Computed values

- a-InGaZnO4 (low density, 5.24 g/cc), Zn atom (bonded to 4 O at 1.95 to 2.03 Å), no defects, quench #6: LAK on r2SCAN geometries (remark: such values missed their lab check; a learned potential made the glass; the sign means little, as η is near 1) ⁶⁷Zn quadrupole coupling constant (C_Q) -14.2 MHz
- a-GaZnO (Ga:Zn = 1:1), Zn atom (bonded to 5 O at 1.93 to 2.40 Å), no defects, quench #1: r2SCAN with semicore states (remark: such values missed their lab check; a learned potential made the glass; the sign means little, as η is near 1) ⁶⁷Zn quadrupole coupling constant (C_Q) 16.5 MHz